First-principles data

We ran r²SCAN on MgCo4Ge6 (space group I-42m) and found that its quadrupole coupling size (Co) is 33.4 MHz and its highest NQR line (Co) is 7.00 MHz.
We ran r²SCAN on La2ZrIr4Ge3 (space group P-4m2) and found that its quadrupole coupling size (Zr) is 19.6 MHz and its highest NQR line (Zr) is 5.88 MHz.
We ran r²SCAN on Mo2NiB2 (space group Immm) and found that its quadrupole coupling size (Ni) is 11.3 MHz, its highest NQR line (Ni) is 6.03 MHz, its field gradient Vzz (B) is 0.46 ×10²¹ V/m², its field gradient's asymmetry (B) is 0.52, its quadrupole coupling size (B) is 0.456 MHz and its highest NQR line (B) is 0.238 MHz.
We ran r2SCAN+rVV10 on CsGdNb6Cl18 (space group R3) and found that its quadrupole coupling size (Gd) is 57.2 MHz and its highest NQR line (Gd) is 28.6 MHz.
When Cu6Al (space group R-3) is calculated with r²SCAN, the quadrupole coupling size (Al) is 0.718 MHz and the highest NQR line (Al) is 0.215 MHz.
We ran r²SCAN on LiSrSnN (space group I4mm) and found that its quadrupole coupling size (Sr) is 96.6 MHz, its highest NQR line (Sr) is 16.1 MHz, its field gradient Vzz (Sn) is -16.1 ×10²¹ V/m², its field gradient's asymmetry (Sn) is 0.00, its field gradient Vzz (N) is 4.82 ×10²¹ V/m² and its field gradient's asymmetry (N) is 0.00.
We ran r2SCAN+rVV10 on ordered YSb0.2As0.8 (space group I4/m) and found that its quadrupole coupling size (As) is 10.7 MHz and its highest NQR line (As) is 5.40 MHz.
We ran r²SCAN on Tutton salt Cs2Mg(SeO4)2·6H2O and found that its quadrupole coupling size (Mg) is 3.91 MHz, its highest NQR line (Mg) is 1.11 MHz, its field gradient Vzz (Se) is -1.38 ×10²¹ V/m² and its field gradient's asymmetry (Se) is 0.87.
We ran r2SCAN+rVV10 on GaAsSeS3 (space group P1) and found that its quadrupole coupling size (As) is 10.9 MHz, its highest NQR line (As) is 5.57 MHz, its field gradient Vzz (Se) is 47.0 ×10²¹ V/m² and its field gradient's asymmetry (Se) is 0.88.
When Sc6Pt13In4 (space group Im-3m) is calculated with r²SCAN, the quadrupole coupling size (In) is 375 MHz and the highest NQR line (In) is 62.5 MHz.
We ran r²SCAN on Mg5InAl (space group C2/c) and found that its quadrupole coupling size (Al) is 10.0 MHz and its highest NQR line (Al) is 2.98 MHz.
When BaSc2Si3O10 (space group P21/m) is calculated with r²SCAN, the quadrupole coupling size (Sc) is 14.3 MHz and the highest NQR line (Sc) is 2.81 MHz.